Simulation summary

formula	space group	method	result
BeTi2B3	No. 25	r2SCAN	net magnetic moment 0.0 μB per atom
scheelite-type ReNaO4	-	an optimally tuned hybrid with spin-orbit coupling	computed band gap 6.2 eV